LDA run on α-Si3N4 [P31c], Ga substituting for Si (site 1 of 2), 1 in 12 (remark: doubtful: it includes the strain energy of another functional's geometry) finished: ΔE_sub = 3.9 eV
r²SCAN run on rhombohedral La4O12Si2Zr [R-3, No. 148] finished: cell volume per atom = 12 Å³ per atom
PBEsol run on tetragonal Al2BaTe4(100) surface [I422, No. 97], 8.5-Å-thick slab finished: surface formation energy = 0.2 J m-2
BLYP run on B2CS [R3m], neutral S vacancy, 28-atom cell, from the pure elements (remark: doubtful: it includes the strain energy of another functional's geometry) finished: defect formation enthalpy ΔHf = 1.3 eV
PBEsol run on cubic CdLi3(110) surface [Fm-3m, No. 225], 7.0-Å-thick slab finished: workfunction = 3.5 eV
PBE run on monoclinic C2GeSi2Sn(010) surface [Cm, No. 8], 6.9-Å-thick slab finished: computed minimum direct band gap = 0.454 eV
BLYP run on A-type O3Y2(0001) surface [P-3m1, No. 164], 11.6-Å-thick slab finished: computed band gap Eg = 4.1 eV; vs observed: bulk O3Y2 (cubic, Ia-3): band gap = 5.6 eV
PBEsol run on Pt3S2Se4 [C2/m] (remark: doubtful) finished: DOS near EF (about ±0.2 eV) = 0.175 states/eV per atom
LDA run on hexagonal MoS4Ta [P-6m2, No. 187] finished: formation energy per atom = -1.1 eV per atom
r²SCAN run on tetragonal HfO4Si [I41/amd, No. 141] finished: computed band gap Eg = 5.8 eV; vs observed: HfO4Si (amorphous): band gap = 6.0 eV
EAM (force field) run on FeNi4 [C2/m] finished: G_VRH = 102.0 GPa, Young's modulus (Voigt–Reuss–Hill average) = 262.4 GPa
PET-OMAD-S (machine-learned potential) run on orthorhombic La3Sc(100) surface [Imm2, No. 44], 9.0-Å-thick slab finished: surface formation energy = 0.8 J m-2